PET-OMat-S (machine-learned potential) gives La2ScNb in Pmm2 (remark: without LO-TO splitting) a highest-frequency Γ mode without LO–TO splitting of 157 cm^-1.